First-principles data

- AgCuS (Cmcm), (1 3 0) slab: the study of adsorption in HSE06 (starting from r2SCAN's structures) energy of hydrogen adsorption with the Heyd–Scuseria–Ernzerhof (HSE06) functional 1.13 eV
- InTiSBr5 (P21), (001) surface: the study of adsorption in HSE06 (starting from r2SCAN+rVV10's structures) energy of hydrogen adsorption with the Heyd–Scuseria–Ernzerhof (HSE06) functional -0.62 eV